DFT results

formula & space group & method & result \\
\hline
strontium titanium oxide (Sr$_{2}$Ti$_{13}$O$_{22}$) & C2 & r2SCAN+U shifted to the HSE06 gap & theoretical offset of the absorption onset above the band gap 0.11 eV; photon energy at which the direct absorption coefficient reaches 10 μm⁻¹ 1.88 eV; α$_{dir}$(589 nm) 31 per μm; theoretical maximum power conversion efficiency of a 0.5 μm thick solar cell from direct absorption 26.8 % \\
magnesium rhodium gold boride (Mg$_{2}$Rh$_{5}$AuB$_{2}$) & P4/mbm & r2SCAN & g(E$_{F}$) 0.40 per eV per atom \\